Calculated properties

When KInI<sub>3</sub> (potassium indium iodide) [R-3] is calculated with LDA, the atomic volume is 40 Å^3/atom. We ran HSE06 on ScZrTaO6 [P42nm] and found that its calculated smallest direct gap is 5.045 eV. We ran PBEsol on intermetallic Fe<sub>3</sub>Ir<sub>2</sub>Ni<sub>5</sub> [P3m1] (+3% uniaxial strain parallel to [0001]) (remark: doubtful) and found that its total magnetic moment per atom is 1.0 μB per atom. We ran PBEsol on zinc silicon diphosphide (ZnSiP<sub>2</sub>) [Pna2<sub>1</sub>] (-1.5% uniaxial strain parallel to [100]) and found that its atomic volume is 19 Å^3/atom. When intermetallic Ti<sub>2</sub>Co<sub>4</sub>AgIr [P4/mmm] is calculated with r²SCAN+rVV10, the density of states N(E) averaged over approximately E<sub>F</sub> ± 0.2 eV is 0.894 states/eV per atom. We ran HSE06 on ordered YTe<sub>0.5</sub>S<sub>0.5</sub> [R3m] and found that its polycrystalline transverse sound velocity is 2.987 km/s and its θ<sub>D</sub>^el is 338.8 K. We ran DD-r²SCANH on Ag<sub>3</sub>CuS<sub>2</sub> (silver copper sulfide) [I4<sub>1</sub>/a] (biaxial ε<sub>∥</sub> = -0.8%, (001) plane) and found that its strong optical absorption onset E<sub>onset</sub> at 10 μm⁻¹ is 2.568 eV, its spectral reflectance at 589 nm is 28.77 %, its refractive index at 589 nm is 3.301, its refractive index at 193 nm is 1.969 and its k (193 nm) is 1.681. When KTlCdSnSe<sub>4</sub> [I222] is calculated with HSE06, the calculated smallest direct gap is 2.786 eV.